First-principles data

low-density a-InGaZnO4 (ρ = 4.75 g/cm³), O atom (bonded to 2 Ga and 1 Zn; 3.11 Å from the defect) at interstitial H (charge +1; as a hydroxyl; nearest metals Ga at 2.4 Å, In at 2.6 Å, Zn at 2.8 Å, Ga at 3.2 Å and Zn at 3.3 Å); LAK on r²SCAN geometries (remark: such values missed their lab check; a learned potential made the glass); quadrupole coupling C_Q of ¹⁷O: 3.71 MHz
(2×2) reconstruction of clean GaAs(111)A, reaction SiH4(g) → SiH3* + H* (dissociative adsorption; SiH3 goes to the As atom and H to the Ga atom) at two bonded surface atoms (bare Ga and bare As), 1.66 nm² cell; ωB97M-V//r²SCAN+rVV10 (remark: r2SCAN+rVV10 missed its lab check on barriers; a higher saddle may lie on the way); activation barrier (from the adsorbed state): 1.12 eV; transition-state energy (relative to the separated reactants): 0.85 eV; reverse barrier: 0.83 eV; overall barrier (largest rise from any state to a later one): 1.12 eV
RuCpEt(CO)2 adsorbed on Si(100)-(2×1), with one H on each dimer atom, coverage 0.85 per nm², intact; r²SCAN+rVV10 (remark: not checked against measurements); adsorption energy (negative if bound): -0.52 eV
amorphous Si3N4 with 4.3 NH2 and 4.3 NH per nm², reaction Ru(tmm)(CO)3 → Ru(tmm)(CO)2* + CO (Ru(tmm)(CO)3 = tricarbonyl(trimethylenemethane)ruthenium) at a full inhibitor layer of trichloro(propyl)silane (bound by Si(nPr)Cl3 + H* → SiC3H7Cl2* + HCl; 2.6 per nm²), 1.16 nm² cell; rev-vdW-DF2//r²SCAN+rVV10 (remark: not checked against measurements; its edge-sharing tetrahedra may be unusually reactive; one patch of a glass that a learned potential made; the slab has a lower form); reaction energy (from the separated reactants to the adsorbed products): 1.34 eV; reaction energy (from the separated reactants to the separated products): 1.49 eV
gaseous BH2(OSiMe3); PBE0-D3(BJ); dipole moment: 1.83 D; HOMO energy: -7.95 eV; calculated HOMO-LUMO gap: 7.49 eV; zero-point energy: 358.8 kJ/mol; standard entropy at 298 K: 399 J/(mol K); harmonic wavenumber of the strongest infrared band: 1409 cm-1
the reaction MoNI2* → MoNI* + I* on Mo/N-terminated β-Mo2N(001); harmonic transition-state theory on optB88-vdW//rev-vdW-DF2 (remark: the same calculation in rev-vdW-DF2 missed its lab check on barriers; the saddle has no imaginary mode on a rigid slab); log10 of the forward rate constant in s⁻¹ (200 °C): 12.1; log10 of the forward rate constant in s⁻¹ (300 °C): 12.1; log10 of the forward rate constant in s⁻¹ (400 °C): 12.2; log10 of the backward rate constant in s⁻¹ (300 °C, per site at unit coverages): 7.6
diamond (carbon), fluorine substitutional, charge 0, spin 3/2, about C3v symmetry, nucleus: C with 4 C at 1.53 to 1.55 Å, 2.32 Å from the atom with the most spin, mean of 6 alike; DFT-HSE06 (remark: a state with opposed spins is lower; not HSE06's ground state); principal ¹³C hyperfine value (smallest in size): 11.5 MHz; principal ¹³C hyperfine value (middle in size): 11.7 MHz; principal ¹³C hyperfine value (largest in size): 16.0 MHz; core-polarization part of the isotropic ¹³C hyperfine coupling: -1.17 MHz
Si–Ni pair (neutral atoms, isolated), lowest electronic state found, head-on collision, by centre-of-mass energy; scalar-relativistic LDA (remark: not checked against measurements); distance of closest approach (at 1 eV): 1.455 Å; distance of closest approach (at 3 eV): 1.401 Å; distance of closest approach (at 10 eV): 1.273 Å; distance of closest approach (at 30 eV): 1.090 Å; distance of closest approach (at 100 eV): 0.868 Å; distance of closest approach (at 300 eV): 0.672 Å